Formula; System; Theory; Result
second transition state in the aqueous cleavage of the Al-O bond of Al(OH)2(H2O)-OSi(OH)3 (a cluster model of a silicate of Al) by H3PO4; "3 further explicit waters, etchant at 1 mol/L, a path on which the metal first binds the new group; at this point: 2 H transfers"; ωB97M-V/SMD//B3LYP-D4; "bond order (Wiberg) of the Al–O linkage to the departing fragment 0.56; intrinsic atomic orbital (IAO) charge on the Al center 1.51 e; IAO partial charge of the leaving oxygen atom -1.07 e"
aqueous [AlF2(H2O)3-OH2]⁺; reactant, before attack at the bond written as a dash; ωB97M-V/SMD//B3LYP-D4; "bond order (Wiberg) of the Al–O linkage to the departing fragment 0.33; intrinsic atomic orbital (IAO) charge on the Al center 1.57 e; IAO partial charge of the leaving oxygen atom -0.69 e; E(HOMO) -12.397 eV; lowest unoccupied molecular orbital (LUMO) energy (state may be diffuse) 0.394 eV"